compound; space group; method; onset of direct absorption at 1 per μm [eV]; computed onset above band gap [eV]; onset of direct absorption at 10 per μm [eV]; direct absorption at 589 nm [per μm]; efficiency of an ideal solar cell 0.5 μm thick by direct absorption [%]
Mo4BiCs5O16; #15; r²SCAN shifted to the HSE06 gap with spin–orbit coupling; 4.44; 0.01; 4.51; 0.00; 0.0
YBaF5; #15; r²SCAN shifted to the HSE06 gap; 8.78; 0.31; 9.93; 0.00; 0.0
NbPa2AgO8; #82; r²SCAN shifted to the HSE06 gap; 3.59; 0.15; 3.77; 0.00; 0.9
hematophanite-type Fe3Pb4O8Br; -; r²SCAN+U shifted to the HSE06 gap; 2.92; 0.20; 3.64; 0.00; 5.2
Ca2Al3O8H3; #64; r²SCAN shifted to the HSE06 gap; 6.69; 0.34; 7.58; 0.00; 0.0
NiSbF5; P-1; r²SCAN+U shifted to the HSE06 gap; 5.46; 0.10; 6.14; 0.00; 0.0
Cs3AcNp2O9; P-3m1; r²SCAN shifted to the HSE06 gap; 4.03; 0.57; 4.13; 0.00; 0.1
Pd(SO4)2·2H2O; #14; r²SCAN+rVV10 shifted to the HSE06 gap; 3.04; 0.03; 3.27; 0.00; 4.1